Simulation summary

formula & case & functional & remark & result \\
\hline
Si(100)-p(2×2) (clean, buckled dimers) & surface Si atom (bonded to 3 Si, and to Cl of the adsorbate; 0.4 Å below the adsorbate-free surface's top heavy atom; one of 2 alike) beside intact adsorbed AlMeCl2, surface concentration Γ = 0.85 nm⁻² & PBEsol ΔSCF on r2SCAN+rVV10 geometries & its lab check passed, but had no case like this; at best metastable, as a reacted form is lower & binding energy E$_{b}$ of the silicon 2p3/2 level with respect to the vacuum level of the surface without adsorbates (calibrated to one measured line) 105.11 eV; Si 2p3/2 CLS relative to the substrate component 0.77 eV \\
dried amorphous SiO2, with strained, exposed Si and 1.4 free OH per nm² & Si atom (in Cl3Si; bonded to 3 Cl, and to O of the surface) of reacted SiCl4 (split into Cl3Si (on O) and Cl (on Si)), coverage 0.69 per nm² & r2SCAN ΔSCF on r2SCAN+rVV10 geometries & its lab check passed, but had no case like this; one small patch, and a learned potential made the glass; the surface is metastable, as it has a lower form; other products may be lower & binding energy E$_{b}$ of the silicon 2p3/2 level with respect to the vacuum level of the surface without adsorbates (calibrated to one measured line) 109.46 eV; Si 2p3/2 CLS relative to the substrate component 0.65 eV; initial-state contribution to the Si 2p3/2 core-level shift relative to the substrate peak 0.98 eV; ΔBE_final(Si 2p3/2) vs. substrate peak -0.33 eV \\